{"compound": "oxygen vacancy near the a-Hf0.5Zr0.5O2/a-SiO2 interface", "system": "0.3 Å into the amorphous Hf0.5Zr0.5O2 from interface 1, at a site bonded to 1 Si + 1 Zr", "method": "HISS", "remark": "one site in one model; a metastable level in HSE06; the same calculation in HSE06 missed its lab check", "Et − Ev (+1/0), a-Hf0.5Zr0.5O2 [eV]": 3.02}